Simulation summary

At the DFT-r2SCAN level, BiCa2O6Os in R-3 (remark: doubtful: two programs disagree under PBEsol) shows an Im(ñ) at 589 nm of 0.595.
At the DFT-PBEsol level, AgCuInSn in Pmm2 shows an Im(ñ) at 589 nm of 5.150 and an Im(ñ) at 193 nm of 1.809.
At the DFT-r2SCAN level, BiCu6SbSn2 in P-6m2 (remark: doubtful) shows an Im(ñ) at 589 nm of 4.534.
According to DFT-PBEsol, Ge2TaV2 in P4/mbm (uniaxial strain ε = +2% along [100]) (remark: doubtful: two programs disagree under PBEsol) has an Im(ñ) at 589 nm of 3.189.
At the DFT-HSE06 level, Al2As3In4Sb3 in P-4m2 (+2.4% (001) biaxial strain, out-of-plane dimension fixed) (remark: doubtful) shows an Im(ñ) at 589 nm of 1.009.
At the HSE06+D3(BJ) level, CuF3 in C2/m (+3% shear, axes [010] and [001]) shows an Im(ñ) at 589 nm of 0.000.
According to TPSS, AsS3Sn in C2/m (remark: doubtful) has an Im(ñ) at 589 nm of 0.717 and a refractive index at 193 nm of 1.638.
At the r2SCANh level, InS in Pnnm (remark: doubtful) shows an Im(ñ) at 589 nm of 0.000.
At the DFT-r2SCAN level, Pb4SSe2Te in F222 (remark: doubtful) shows an Im(ñ) at 589 nm of 1.960.
At the LAK level, In5GaP3Sb3 in Pmm2 (remark: doubtful) shows an Im(ñ) at 589 nm of 0.539.
At the TASK level, MoO12W3 in I4mm (+2.4% [100] uniaxial strain, lateral dimensions fixed) (remark: doubtful) shows an Im(ñ) at 589 nm of 0.273.
At the r2SCAN+D3(BJ) level, AsGa3InSb3 in Amm2 (remark: doubtful) shows an Im(ñ) at 589 nm of 1.291.
At the DFT-r2SCAN level, HfTiFe3Sb2 in R3m (remark: doubtful: two programs disagree under PBEsol) shows an Im(ñ) at 589 nm of 2.568.
At the rev-vdW-DF2 level, orthorhombic GeS (+1.8% shear, axes [010] and [001]) (remark: doubtful) shows an Im(ñ) at 589 nm of 1.073.
According to DFT-PBEsol, RuIrCo in Pmm2 (remark: doubtful: two programs disagree under PBEsol) has an Im(ñ) at 589 nm of 5.892 and an Im(ñ) at 193 nm of 2.129.
At the DFT-PBEsol level, Cr4NiGaC2 in P-6m2 (remark: doubtful: two programs disagree under PBEsol) shows an Im(ñ) at 589 nm of 3.773.
According to r2SCAN+D3(BJ), Lu2S3 in Pnma (in the Sb2S3 lattice) (remark: doubtful) has an Im(ñ) at 589 nm of 0.029.
According to DFT-r2SCAN, O3W in P6322 has an Im(ñ) at 589 nm of 0.151 and a refractive index at 193 nm of 0.884. In the lab, O3W (P21/c) shows a refractive index of 2.3.